{"formula": "Mo/o-Hf0.5Zr0.5O2/Mo stack in short circuit ((001)-oriented Pca2_1 film, (110)-oriented metal)", "case": "8 cation planes thick, ordered alloy, bcc Mo strained to fit the film, abrupt single-domain model, polarization relative to cubic fluorite, Ti replacing the metal in the top electrode's first plane, P pointing away from the top interface", "xc": "RPBE on r2SCAN+rVV10 geometries", "remark": "the same calculation in HSE06 missed its lab check", "electron barrier (interface that the polarization points away from) [eV]": 0.93, "electron barrier (interface that the polarization points toward) [eV]": 1.46, "hole barrier (interface that the polarization points away from) [eV]": 3.23, "hole barrier (interface that the polarization points toward) [eV]": 2.70}
{"formula": "a shorted capacitor of wurtzite Zn0.67Mg0.33O (0001) between Al-ended CoAl(001) electrodes", "case": "8 cation planes thick, ordered alloy with zigzag chains of the rarer cation, CsCl-type CoAl strained to fit the film, single domain", "xc": "PBEsol with a finer k-mesh on r2SCAN+rVV10 geometries", "remark": "the same calculation in HSE06 missed its lab check; an interface reacted; sensitive to the k-mesh; carriers spilled into the film in r2SCAN+rVV10, so barriers and fields reflect a pinned band edge, not the interface", "electron barrier (interface that the polarization points away from) [eV]": -0.60, "electron barrier (interface that the polarization points toward) [eV]": -0.75, "hole barrier (interface that the polarization points away from) [eV]": 2.22, "hole barrier (interface that the polarization points toward) [eV]": 2.38}